{"formula": "Ta5Mn3", "sg": "P4/mmm", "xc": "r2SCAN, with independent particles", "extinction coefficient k of the film at 365 nm": 3.67, "film refractive index at 365 nm": 2.83}
{"formula": "Sc5Se4S", "sg": "I4/m", "xc": "r2SCAN, with independent particles", "extinction coefficient k of the film at 365 nm": 0.58, "film refractive index at 365 nm": 2.31}